DFT results

- AgBa₂Si (R3m, No. 160): r²SCAN (remark: doubtful) ab-plane electron-phonon resistivity at 300 K 30.37 micro-ohm cm, phonon contribution to the c-axis resistivity at 300 K 219.9 micro-ohm cm, dimensionless electron–phonon coupling λ_el-ph 0.246, electronic mean free path at T = 300 K 13.02 nm
- SnLaO (P4/nmm, No. 129): r²SCAN (remark: doubtful) ab-plane electron-phonon resistivity at 300 K 43.42 micro-ohm cm, phonon contribution to the c-axis resistivity at 300 K 265.5 micro-ohm cm, dimensionless electron–phonon coupling λ_el-ph 0.789, electronic mean free path at T = 300 K 5.044 nm